First-principles data

* (112̄0)-oriented trigonal ordered InP₀.₅As₀.₂₅Sb₀.₂₅ surface (space group P3m1, #156), 4.3 Å thick: r²SCAN E_surf 0.42 J/m^2
* Zn3S2Se (space group Cmc21), (110) surface, 11.3 Å film: r2SCAN+SOC E_surf 0.45 J/m^2
* (010)-oriented monoclinic Rb₂SrSn₂Se₄ surface (space group C2/m, #12), 6.3 Å thick: r²SCAN E_surf 0.38 J/m^2
* Ta10Nb (space group C2/m), (001) surface, 14.2 Å film: HSE12s (remark: doubtful: it includes the strain energy of another functional's geometry) E_surf 2.84 J/m^2
* CaRuCuSi2 (space group I-4m2), (100) surface, 11.9 Å film: N12 (remark: doubtful: it includes the strain energy of another functional's geometry) E_surf 1.64 J/m^2
* (110)-oriented tetragonal Y₂CoZn surface (space group P4/mmm, #123), 4.8 Å thick: HSE06 (remark: doubtful: it includes the strain energy of another functional's geometry) E_surf 1.27 J/m^2
* CeSn (space group P63/mmc), (10-10) surface, 11.3 Å film: GGA-PBEsol E_surf 0.61 J/m^2
* (110)-oriented tetragonal Pt₃Ag₂ surface (space group I4/mmm, #139), 7.8 Å thick: MACE-MPA-0 (machine-learned potential) E_surf 1.45 J/m^2
* (010)-oriented orthorhombic RuIrO₄ surface (space group Cmmm, #65), 12.6 Å thick: SevenNet-l3i5 (machine-learned potential) E_surf 1.10 J/m^2
* (010)-oriented monoclinic Cs₆AlSb₃ surface (space group P2₁/m, #11), 6.4 Å thick: r2SCAN+rVV10 (remark: doubtful: it includes the strain energy of another functional's geometry) E_surf 0.29 J/m^2
* (010)-oriented orthorhombic LaYIrGa surface (space group Amm2, #38), 8.3 Å thick: r2SCAN+SOC E_surf 0.96 J/m^2
* NbV4Mn5 (space group P4/mmm), (101) surface, 8.5 Å film: r2SCAN+rVV10 (remark: doubtful: it includes the strain energy of another functional's geometry) E_surf 3.91 J/m^2
* (010)-oriented orthorhombic Sr₂HgAsSb surface (space group Cmc2₁, #36), 16.7 Å thick: BLYP+D3 (remark: doubtful: it includes the strain energy of another functional's geometry) E_surf 0.96 J/m^2
* (100)-oriented monoclinic RuNi₄Al₅ surface (space group C2/m, #12), 11.8 Å thick: r²SCAN E_surf 2.10 J/m^2
* (110)-oriented tetragonal Hf₄MoPd surface (space group P4/mmm, #123), 9.4 Å thick: r2SCAN+SOC (remark: doubtful: it includes the strain energy of another functional's geometry) E_surf 1.89 J/m^2
* (112̄0)-oriented rhombohedral RuNiCu₂ surface (space group R3m, #160), 7.7 Å thick: r²SCAN (remark: doubtful: the cells may be in different spin or electronic states, so their differences needn't come from the stated change) E_surf 2.26 J/m^2
* (101̄0)-oriented hexagonal GaAl₂As₃ surface (space group P6₃mc, #186), 3.5 Å thick: PBEsol+D3(BJ) (remark: doubtful: it includes the strain energy of another functional's geometry) E_surf 0.84 J/m^2
* (100)-oriented tetragonal MgLaIrGe₂ surface (space group I4̄m2, #119), 10.4 Å thick: BEEF-vdW (remark: doubtful: it includes the strain energy of another functional's geometry) E_surf 1.26 J/m^2
* (100)-oriented orthorhombic Rb₂PdSe₂ surface (space group Immm, #71), 7.6 Å thick: revTPSS (remark: doubtful: it includes the strain energy of another functional's geometry) E_surf 0.60 J/m^2
* (100)-oriented tetragonal ScFeSi surface (space group P4/nmm, #129), 7.8 Å thick: GGA-PBEsol E_surf 2.23 J/m^2
* VGeO4 (space group I41md), (110) surface, 8.9 Å film: WC (remark: doubtful: it includes the strain energy of another functional's geometry) E_surf 0.96 J/m^2
* (101̄0)-oriented trigonal Zr₂N surface (space group P3̄m1, #164), 14.1 Å thick: GGA-PBEsol E_surf 2.43 J/m^2
* (101̄0)-oriented hexagonal CoS surface, 11.4 Å thick: HISS (remark: doubtful: it includes the strain energy of another functional's geometry) E_surf 0.60 J/m^2
* (100)-oriented tetragonal Fr₂SnI₄ surface (space group I4/mmm, #139), 12.3 Å thick: MS0 (remark: doubtful: it includes the strain energy of another functional's geometry) E_surf 0.06 J/m^2